Computed values

When polar orthorhombic (Pca21) HfO2 with Al on 6.25% of the cation sites and Nb on 6.25% of the cation sites (stress-free, one quasi-random Hf28Al2Nb2O64 cell) is calculated with DFT-PBEsol, the mean static permittivity (at fixed strain) is 23.5, the static permittivity along the long axis a (at fixed strain) is 20.1, the static permittivity along b (at fixed strain) is 26.0 and the static permittivity along the polar axis c (at fixed strain) is 24.5.